DFT results

formula  space group  functional  energy of formation [eV/atom]
Hf3Pt  Pm-3n  r²SCAN  -0.58